Compound  Case  Theory  Remark  Result
amorphous SiO2 surface at a coverage of 4.1 OH per nm²  C atom (in a molecule with no bond to the surface; bonded to 2 H, N and C) of intact adsorbed HNEtMe, θ = 0.69 nm⁻²  r²SCAN on r²SCAN+rVV10 geometries  one small patch, and a learned potential made the glass; the surface is metastable, as it has a lower form; at best metastable, as a reacted form is lower  Bader charge of C (ground state) 0.36 e; Bader charge of C (with the core hole, counting its charge) -0.77 e; adsorbate's gain of Bader electrons with the core hole (which overstates the charge transfer) 0.08
dimerized Si(100) (2×1) fully covered by OH/H pairs, one per dimer, with the OH groups in line along one side of the row  C atom (in a molecule with no bond to the surface; bonded to 2 O and C) of intact adsorbed CF3COOH, θ = 0.85 nm⁻²  r²SCAN on r²SCAN+rVV10 geometries  the surface is metastable, as it has a lower form; at best metastable, as a reacted form is lower  Bader charge of C (ground state) 1.75 e